Crystal  Space group  Functional  Result
tetragonal OTeZr  P4/nmm  r2SCAN + SOC  SOC-induced valence-band spin splitting 0.00 meV; k-linear spin-splitting coefficient of the valence band 0.00 eV Å; conduction-band spin splitting Δ_c 0.00 meV; coefficient α of the linear-in-k spin splitting in the conduction band 0.00 eV Å
monoclinic CdF6K2Li2  C2/m  r2SCAN + SOC  SOC-induced valence-band spin splitting 0.00 meV; k-linear spin-splitting coefficient of the valence band 0.00 eV Å; conduction-band spin splitting Δ_c 0.00 meV; coefficient α of the linear-in-k spin splitting in the conduction band 0.00 eV Å
KCaSbCl6  P312  r2SCAN + SOC  SOC-induced valence-band spin splitting 7 meV; conduction-band spin splitting Δ_c 220 meV
monoclinic CuInSe3Zr  P21/m  r2SCAN + SOC  SOC-induced valence-band spin splitting 0.00 meV; k-linear spin-splitting coefficient of the valence band 0.00 eV Å; conduction-band spin splitting Δ_c 0.00 meV; coefficient α of the linear-in-k spin splitting in the conduction band 0.00 eV Å
RbYMo2O8  P-3m1  r2SCAN + SOC  SOC-induced valence-band spin splitting 0.00 meV; k-linear spin-splitting coefficient of the valence band 0.00 eV Å; conduction-band spin splitting Δ_c 0.00 meV; coefficient α of the linear-in-k spin splitting in the conduction band 0.00 eV Å
monoclinic Au2SSe  Cm  r2SCAN + SOC  SOC-induced valence-band spin splitting 27 meV; conduction-band spin splitting Δ_c 54 meV
rhombohedral Na2O6TeU  R3  r2SCAN + SOC  SOC-induced valence-band spin splitting 35 meV; k-linear spin-splitting coefficient of the valence band 0.20 eV Å; conduction-band spin splitting Δ_c 23 meV; coefficient α of the linear-in-k spin splitting in the conduction band 0.09 eV Å
C2H8N2O7V2Zn2  P21  r2SCAN + SOC  SOC-induced valence-band spin splitting 0.00 meV; conduction-band spin splitting Δ_c 2 meV
monoclinic selenium dioxide  Cc  r2SCAN + SOC  SOC-induced valence-band spin splitting 4 meV; conduction-band spin splitting Δ_c 10 meV
rhombohedral rubidium uranyl nitrate  R-3c  r2SCAN + SOC  SOC-induced valence-band spin splitting 0.00 meV; k-linear spin-splitting coefficient of the valence band 0.00 eV Å; conduction-band spin splitting Δ_c 0.00 meV; coefficient α of the linear-in-k spin splitting in the conduction band 0.00 eV Å
cubic AgBiBr6Fr2  Fm-3m  r2SCAN + SOC  SOC-induced valence-band spin splitting 0.00 meV; k-linear spin-splitting coefficient of the valence band 0.00 eV Å; conduction-band spin splitting Δ_c 0.00 meV; coefficient α of the linear-in-k spin splitting in the conduction band 0.00 eV Å
tetragonal K4PoSe  P4/mmm  r2SCAN + SOC  SOC-induced valence-band spin splitting 0.00 meV; k-linear spin-splitting coefficient of the valence band 0.00 eV Å; conduction-band spin splitting Δ_c 0.00 meV; coefficient α of the linear-in-k spin splitting in the conduction band 0.00 eV Å
trigonal GeSb4Se7  P-3m1  r2SCAN + SOC  SOC-induced valence-band spin splitting 0.00 meV; k-linear spin-splitting coefficient of the valence band 0.00 eV Å; conduction-band spin splitting Δ_c 0.00 meV; coefficient α of the linear-in-k spin splitting in the conduction band 0.00 eV Å
monoclinic K2Li2Se4Zr  C2/m  r2SCAN + SOC  SOC-induced valence-band spin splitting 0.00 meV; k-linear spin-splitting coefficient of the valence band 0.00 eV Å; conduction-band spin splitting Δ_c 0.00 meV; coefficient α of the linear-in-k spin splitting in the conduction band 0.00 eV Å
monoclinic C4H12N6NiS2  P21/c  r2SCAN + SOC  SOC-induced valence-band spin splitting 0.00 meV; k-linear spin-splitting coefficient of the valence band 0.00 eV Å; conduction-band spin splitting Δ_c 0.00 meV; coefficient α of the linear-in-k spin splitting in the conduction band 0.00 eV Å
monoclinic CsF6Rb2Y  C2/m  r2SCAN + SOC  SOC-induced valence-band spin splitting 0.00 meV; k-linear spin-splitting coefficient of the valence band 0.00 eV Å; conduction-band spin splitting Δ_c 0.00 meV; coefficient α of the linear-in-k spin splitting in the conduction band 0.00 eV Å
orthorhombic Cu2K2Te4Zr  C222  r2SCAN + SOC  SOC-induced valence-band spin splitting 10 meV; k-linear spin-splitting coefficient of the valence band 0.18 eV Å; conduction-band spin splitting Δ_c 0.00 meV; coefficient α of the linear-in-k spin splitting in the conduction band 0.18 eV Å
orthorhombic BiHgInS4  Imma  r2SCAN + SOC  SOC-induced valence-band spin splitting 0.00 meV; k-linear spin-splitting coefficient of the valence band 0.00 eV Å; conduction-band spin splitting Δ_c 0.00 meV; coefficient α of the linear-in-k spin splitting in the conduction band 0.00 eV Å
monoclinic CH7N7O4  Pc  r2SCAN + SOC  SOC-induced valence-band spin splitting 0.00 meV; conduction-band spin splitting Δ_c 0.00 meV
Ag(NH3)Br  P21/m  r2SCAN + SOC  SOC-induced valence-band spin splitting 0.00 meV; k-linear spin-splitting coefficient of the valence band 0.00 eV Å; conduction-band spin splitting Δ_c 0.00 meV; coefficient α of the linear-in-k spin splitting in the conduction band 0.00 eV Å
monoclinic C6H16Br4Cu2N2  P21/c  r2SCAN + SOC  SOC-induced valence-band spin splitting 0.00 meV; k-linear spin-splitting coefficient of the valence band 0.00 eV Å; conduction-band spin splitting Δ_c 0.00 meV; coefficient α of the linear-in-k spin splitting in the conduction band 0.00 eV Å
monoclinic C12H22O2  P21  r2SCAN + SOC  SOC-induced valence-band spin splitting 0.00 meV; conduction-band spin splitting Δ_c 0.00 meV
trigonal AlCl6KPb  P312  r2SCAN + SOC  SOC-induced valence-band spin splitting 30 meV; conduction-band spin splitting Δ_c 0.00 meV; coefficient α of the linear-in-k spin splitting in the conduction band 0.08 eV Å
monoclinic CLiO7PTi  P21  r2SCAN + SOC  SOC-induced valence-band spin splitting 1 meV; conduction-band spin splitting Δ_c 1 meV
PbP2O6  P21/c  r2SCAN + SOC  SOC-induced valence-band spin splitting 0.00 meV; k-linear spin-splitting coefficient of the valence band 0.00 eV Å; conduction-band spin splitting Δ_c 0.00 meV; coefficient α of the linear-in-k spin splitting in the conduction band 0.00 eV Å
orthorhombic lanthanum gallate  Imma  r2SCAN + SOC  SOC-induced valence-band spin splitting 0.00 meV; k-linear spin-splitting coefficient of the valence band 0.00 eV Å; conduction-band spin splitting Δ_c 0.00 meV; coefficient α of the linear-in-k spin splitting in the conduction band 0.00 eV Å
tetragonal Ba2CeO4  I4/mmm  r2SCAN + SOC  SOC-induced valence-band spin splitting 0.00 meV; k-linear spin-splitting coefficient of the valence band 0.00 eV Å; conduction-band spin splitting Δ_c 0.00 meV; coefficient α of the linear-in-k spin splitting in the conduction band 0.00 eV Å
SrCaF4  R-3m  r2SCAN + SOC  SOC-induced valence-band spin splitting 0.00 meV; k-linear spin-splitting coefficient of the valence band 0.00 eV Å; conduction-band spin splitting Δ_c 0.00 meV; coefficient α of the linear-in-k spin splitting in the conduction band 0.00 eV Å
trigonal AcO6TeTl  P-31c  r2SCAN + SOC  SOC-induced valence-band spin splitting 0.00 meV; k-linear spin-splitting coefficient of the valence band 0.00 eV Å; conduction-band spin splitting Δ_c 0.00 meV; coefficient α of the linear-in-k spin splitting in the conduction band 0.00 eV Å
rhombohedral In7Te10  R32  r2SCAN + SOC  SOC-induced valence-band spin splitting 9 meV; k-linear spin-splitting coefficient of the valence band 0.18 eV Å; conduction-band spin splitting Δ_c 6 meV; coefficient α of the linear-in-k spin splitting in the conduction band 0.31 eV Å
triclinic C6H16F2N2O6SU  P-1  r2SCAN + SOC  SOC-induced valence-band spin splitting 0.00 meV; k-linear spin-splitting coefficient of the valence band 0.00 eV Å; conduction-band spin splitting Δ_c 0.00 meV; coefficient α of the linear-in-k spin splitting in the conduction band 0.00 eV Å
Rb2HgTe2  Ibam  r2SCAN + SOC  SOC-induced valence-band spin splitting 0.00 meV; k-linear spin-splitting coefficient of the valence band 0.00 eV Å; conduction-band spin splitting Δ_c 0.00 meV; coefficient α of the linear-in-k spin splitting in the conduction band 0.00 eV Å